r2SCAN+rVV10 gives a Pca2_1 ZrO$_2$ (011) slab in vacuum (8 cation layers) (polar c axis, 3 NH substituting for O per face in a 38 Å² surface cell) (remark: not checked against measurements; includes the effect of the field from its faces' net charge; it may have no barrier to the lower form; only metastable) a surface excess energy per unit area, averaged over the top and bottom surfaces and referenced to the crystal and free NH$_3$ and H$_2$O at 0 K of 3.179 J/m², a relative energy (references: monoclinic P21/c bulk, free NH$_3$ and free H$_2$O, 0 K) of 973.1 meV per cation and a relative energy (vs. this slab's lowest-energy structure found) of 5 meV per cation. PBEsol on r2SCAN+rVV10 geometries predicts that a Pca2_1 HfO$_2$ (101) slab in vacuum (8 cation layers) (polar c axis, 3 NH substituting for O per face in a 36 Å² surface cell) (remark: not checked against measurements; includes the effect of the field from its faces' net charge; it may have no barrier to the lower form; only metastable) has a surface excess energy per unit area, averaged over the top and bottom surfaces and referenced to the crystal and free NH$_3$ and H$_2$O at 0 K of 3.066 J/m², a relative energy (references: monoclinic P21/c bulk, free NH$_3$ and free H$_2$O, 0 K) of 930.7 meV per cation and a ΔE$_{rxn}$ of the bare slab with NH$_3$, evolving H$_2$O, per O exchanged for NH (negative if exothermic) of 0.830 eV. PBEsol on r2SCAN+rVV10 geometries predicts that a Pca2_1 Hf$_{0.5}$Zr$_{0.5}$O$_2$ (001) slab in vacuum (6 cation layers) (polar along c, alternating Hf/Zr cation planes, 26 Å² surface cell with 1 O per face exchanged for 2 Cl each, faces named after the polarization direction as cut) (remark: not checked against measurements; the film left that phase as it relaxed, and what it became depends on the search) has a surface excess energy per unit area, averaged over the top and bottom surfaces and referenced to the crystal and free HCl and H$_2$O at 0 K of 0.970 J/m², a relative energy (references: monoclinic P21/c bulk, free HCl and free H$_2$O, 0 K) of 322.6 meV per cation and an E$_{vac}$ at the face with positive polarisation charge referenced to E$_{vac}$ at the face with negative polarisation charge of -0.06 eV.